NbTeO5 (P1) by DFT (r2SCAN) → C24 7.1 GPa, C25 -32.1 GPa, C26 24.5 GPa, C34 45.2 GPa, C35 27.0 GPa, C36 -7.6 GPa
Y2Pt3AgGa4 (P-4m2) by DFT (r2SCAN) → density of states at the Fermi energy including spin-orbit interaction 0.49 per eV per atom
LaY3 (P63/mmc) by DFT (r2SCAN) → smallest yttrium–yttrium separation d_min 3.63 Å, nearest-neighbour La–Y distance 3.68 Å
WPt5Cu4 (P4/mmm) by DFT (r2SCAN) → C11 362 GPa, C12 143 GPa, C13 197 GPa, C33 254 GPa, C44 113 GPa, C66 72.6 GPa
CaRuSn (P4/nmm), Mössbauer hyperfine parameters of 99Ru by DFT (r2SCAN) → isomer shift (IS) at the Ru site relative to Ru metal -0.56 mm/s, nuclear quadrupole coupling constant of ruthenium 0.44 mm/s, EFG Vzz (Ru) 5.71 ×10²¹ V/m², EFG asymmetry (Ru) 0.00
Ba2Zn5In3 (P-4m2) by DFT (r2SCAN) → magnetization 0.028 T, spin polarization P at the Fermi energy 2 %
Cs2OsCl2F4 (Fmmm) by r2SCAN+rVV10 → Cs 5p orbital occupancy per atom 6.0, DOS-weighted average of E − E_VBM over occupied Cs 5p states -7.94 eV, Os 5d orbital occupancy per atom 5.6, DOS-weighted average of E − E_VBM over occupied Os 5d states -3.84 eV, Cl 3p orbital occupancy per atom 5.5, DOS-weighted average of E − E_VBM over occupied Cl 3p states -3.48 eV
Tl2GaVCl6 (P-1) by r2SCAN+U+rVV10 → electron effective mass at 7° from the a axis 2.4 mₑ, me* at 19° from the (010) plane normal 7.0 mₑ
Ti6Pd5Sn (Cmmm) by DFT (r2SCAN) → bulk resistivity times mean free path along the axis where the product is largest 14.0 ×10⁻¹⁶ Ω m²
BaAuSn4 (Cmcm) by DFT (r2SCAN) → EFG Vzz (Ba) 4.49 ×10²¹ V/m², EFG asymmetry (Ba) 0.35, abs(CQ) for Ba 25.6 MHz, highest Ba NQR frequency 13.1 MHz
Hf6GeBi2 (P-62m) by DFT (r2SCAN) → bulk resistivity times mean free path along the axis where the product is largest 45.6 ×10⁻¹⁶ Ω m²
Ti4MnBi2 (I4/mcm) by DFT (r2SCAN) → EFG Vzz (Ti) 2.05 ×10²¹ V/m², EFG asymmetry (Ti) 0.09, abs(CQ) for Ti 12.3 MHz, highest Ti NQR frequency 2.63 MHz, EFG Vzz (Mn) -1.33 ×10²¹ V/m², EFG asymmetry (Mn) 0.00
BaAu (Cmcm) by DFT (r2SCAN) → plasma energy 4.18 eV, rms Fermi velocity ⟨v_F²⟩^(1/2) 5.52 ×10⁵ m/s, bulk resistivity × electron mean free path 16.2 ×10⁻¹⁶ Ω m², minimum unscreened plasma frequency 3.29 eV, maximum plasma frequency 5.09 eV, electrical resistivity times electron mean free path (ρ·λ) for transport along the best axis 11.3 ×10⁻¹⁶ Ω m²
Zn4Ta2O9 (P-3c1) by DFT (r2SCAN) → SOC-corrected cohesive energy 5.40 eV atom⁻¹
ordered AuTe0.5Se0.5 (Cm) by r2SCAN+rVV10 → Se 4p orbital occupancy per atom 4.5, normalized first moment of the occupied Se 4p projected density of states about EF -3.53 eV
NbW2Mo3 (Cmmm) by DFT (r2SCAN) → spectral reflectance R(λ) at 450 nm 59 %, spectral reflectance R(λ) at 550 nm 58 %, spectral reflectance R(λ) at 633 nm 60 %, spectral reflectance R(λ) at 650 nm 60 %